Simulation summary

monoclinic ordered Ga0.75Al0.25Sb (Pm)
functional: r²SCAN
cell length a: 7.143 angstrom
lattice parameter b: 4.329 angstrom
lattice parameter c: 7.498 angstrom

orthorhombic Ge6Si5C (Pmm2), Al_Si (site 2 of 5), sublattice concentration 1/20
functional: PBEsol
ΔE_sub: -0.31 eV

orthorhombic Hf2TiNbSi8 (C222), Ta_Hf, sublattice concentration 1/8
functional: HSE06
DOS near EF (about ±0.4 eV): 0.194 states/eV per atom

InGa2BAs4 (Cm), (010) surface, 7.8 Å film
functional: HSE06
average nearest-neighbor distance: 2.274 angstrom
film thickness measured between the outermost atomic centers: 6.831 angstrom
shortest interatomic contact: 2.045 angstrom

BaMoO4 (C2/c), Ca substituting for Mo, 1 in 4
functional: r²SCAN
ΔE_sub: 8.29 eV

tetragonal Co2NiAg (I4/mmm), Pb_Ag, sublattice concentration 1/9
functional: r2SCAN-L
remark: doubtful: it includes the strain energy of another functional's geometry
ΔE_sub: 0.17 eV

L12 TaRh3 (Pm-3m), Li_Rh, sublattice concentration 1/24
functional: r2SCAN+SOC
ΔE_sub: 1.29 eV

tetragonal ordered Ta0.5Nb0.5Te4 (P422)
functional: PET-OMAD-S (machine-learned potential)
arithmetic mean of the Voigt and Reuss shear moduli: 25.52 GPa
Hill-averaged Young's modulus: 61.69 GPa
maximum phonon frequency at Γ (simulation cell): 219.6 cm⁻¹
ν (Hill average): 0.209
polycrystalline longitudinal sound velocity: 3.045 km/s
transverse acoustic velocity vT in polycrystalline form: 1.848 km/s

monoclinic Hg2Zn5S4Se3 (Cm), neutral V_S (site 2 of 4), supercell size: 42 atoms, reference: pure elements
functional: N12
remark: doubtful: it includes the strain energy of another functional's geometry
E_form: 3.70 eV

TlGaF6 (R-3), Si substituting for Ga, 1 in 4
functional: PBEsol+D3(BJ)
remark: doubtful: it includes the strain energy of another functional's geometry
ΔE_sub: -2.94 eV

rhombohedral LuOBr (R-3m), freestanding sheet, 2-layer slab
functional: r2SCAN+D3(BJ)
computed lowest direct bandgap: 4.486 eV

monoclinic Mg3SnSTeSe2 (Cm)
functional: optB86b-vdW
computed Eg: 0.59 eV

monoclinic Ba2SrReO6(010) surface (C2/m), t_film = 11.9 Å
functional: r²SCAN
DOS near EF (about ±0.2 eV): 0.577 states/eV per atom

triclinic SbP (P-1), neutral P_Sb, 36 atoms per supercell
functional: r2SCAN+D3(BJ)
maximum atomic displacement in the host lattice: 0.406 angstrom

Sc3URe8 (P3m1)
functional: HSE06
remark: doubtful: it includes the strain energy of another functional's geometry
formation energy from the elements: -0.31 eV/atom

monoclinic Sr3Ga2P4 (C2/c)
functional: HSE06
computed maximum bandgap in the neighbourhood of the Fermi energy: 1.773 eV
computed occupied-unoccupied gap: 1.773 eV